Simulation summary

r²SCAN predicts that cubic Rh6Ce2H [No. 225] has a mean Ce Bader volume of 16.0 Å^3, a mean Rh Bader volume of 16.4 Å^3 and a mean H Bader volume of 2.9 Å^3. HSE06 predicts that orthorhombic NpCuLiO4 [No. 74] has a calculated minimum direct band gap of 0.90 eV. r2SCAN+rVV10 predicts that monoclinic PdTeI6 [No. 12] has a volume per atom of 39 A^3/atom. r2SCAN+rVV10 shifted to the HSE06 gap predicts that tetragonal SnNa4Se4 [No. 114] has a refractive index in the long-wavelength limit of 2.18, an electronic dielectric constant of 4.76, a RI at 589 nm of 2.34, a Δn(λ → ∞) of 0.003, a 589 nm birefringence of 0.017 and an E_onset (direct absorption, α = 1/μm) of 2.67 eV. r²SCAN predicts that HoFeC2 [Amm2] has an incompressibility of 162 GPa. r²SCAN gives Hf5Zr [P-62m] a colour parameter L* of 81, an a* value of -3, a CIELAB b* of 0.00 and a chroma C* of 3. r²SCAN gives orthorhombic MgSr6Si2 [No. 71] a magnetic moment per atom of 0.0 μ_B/atom. r²SCAN gives monoclinic GaAg2SrF8 [No. 10] a Pugh ratio (K/G) of 3.73, a longitudinal acoustic velocity of 3.41 km s⁻¹, a S-wave velocity VS of 1.52 km s⁻¹, a mean sound velocity vm of 1.71 km s⁻¹, a Debye temperature of 211 K and a κL,min of 0.61 W/(m·K). r2SCAN+rVV10 gives triclinic C4H6O2S2 [No. 2] a conduction-band effective mass of 7.00 mₑ. r2SCAN+rVV10 gives the 121Sb Mössbauer spectrum of Sb [Im-3m] an antimony isomer shift referenced to InSb of -3.86 mm/s and a Sb quadrupole coupling constant of 0.00 mm/s. r2SCAN+rVV10 predicts that monoclinic CrCsP2SeS6 [No. 5] has an energy separation to the next valence band of the same spin of 0.08 eV. r²SCAN predicts that trigonal TiHfAsP [No. 164] has an unscreened intraband plasma energy of 2.81 eV, a lowest unscreened intraband plasma energy over electric-field directions of 2.13 eV, a lowest-energy plasmon of 19.64 eV, a solar absorptance of an opaque sample of 46 %, a luminous transmittance of a 10 nm thick film of 27 % and a spectral width of the hyperbolic regime of 0.00 eV. HSE06 predicts that monoclinic La2NS [No. 12] has a calculated energy band gap of 0.0 eV. r²SCAN gives tetragonal ordered Hf0.5Zr0.5Au2 [No. 123] a mean Zr spin moment together with the spin it induces in its surroundings of 0.31 μB. r²SCAN gives tetragonal Sn2Au6Sr [No. 123] a PDOS(EF) of strontium 4d orbitals per eV per atom of Sr of 0.29, a PDOS(EF) of gold 5d orbitals per eV per atom of Au of 0.073, a PDOS(EF) of tin 5s orbitals per eV per atom of Sn of 0.074 and a PDOS(EF) of tin 5p orbitals per eV per atom of Sn of 0.31. r²SCAN gives triclinic Hg2As2O7 [No. 2] a shortest As–O distance of 1.65 Å and a shortest Hg–O distance of 2.14 Å. r²SCAN gives rhombohedral ZnAuAg2Ca4 [No. 166] an electronic DOS at the Fermi energy of 0.75 per eV per atom. r2SCAN+U gives orthorhombic Fe2ScO5B [No. 55] a saturation magnetisation μ_0M_s of 0.49 T. r2SCAN+U gives CuCrO2 [P63/mmc] an effective mass of conduction electrons within the a–b plane of 1.2 mₑ and an effective electron mass in the c direction of 1.1 mₑ. r2SCAN+rVV10 predicts that orthorhombic NbI2F2 [No. 71] has a valence-band separation Ev1 − Ev2 of 0.09 eV. HSE06 predicts that tetragonal TlHCl2 [No. 140] has a calculated minimum direct band gap of 3.48 eV, a calculated band gap with SOC of 3.23 eV and a calculated direct gap Eg,dir with spin-orbit coupling included of 3.23 eV. r²SCAN gives tetragonal Au4YLa [No. 123] a reflectance trough wavelength of 540 nm and a reflectance at the dip of 42 %. r²SCAN predicts that Ti6CO3N2 [C2/m] has an electronic DOS at the Fermi energy of 0.42 per eV per atom. r²SCAN gives EuNi2Ge2 [I4/mmm] an avg. Bader charge (Eu) of 1.39 e, an avg. Bader charge (Ni) of -0.29 e and an avg. Bader charge (Ge) of -0.41 e.